| Formula | Space group | Functional | Electron effective mass [mₑ] |
|---|---|---|---|
| Y2Mo2O7 | I41/a | r2SCAN+U | 1.80 |
| orpiment (diarsenic trisulfide) | - | r2SCAN+rVV10 | 1.50 |
| K3Ni2Cl7 | I4/mmm | r2SCAN+U | 2.10 |
| Ca4YO(BO3)3 | Cm | r2SCAN | 0.70 |